DFT results

Ir(111) with a quarter monolayer of O adsorbed at fcc hollows in a (2×2) pattern, surface Ir atom (bonded to 9 Ir, and to C of the adsorbate; 1.2 Å below the adsorbate-free surface's top heavy atom) beside intact adsorbed CpH, areal coverage of 0.98 per square nanometer by r2SCAN on r2SCAN+rVV10 geometries (remark: a bond of the surface opens) => atoms-in-molecules (AIM) charge on Ir in the ground state 0.10 e, Bader atomic charge q(Ir) in the core-hole final state, hole charge counted -0.09 e